First-principles data

Within DFT-r2SCAN, TaNb5 in C2/m is found to have an average volume per atom of 18.0 Å³ per atom.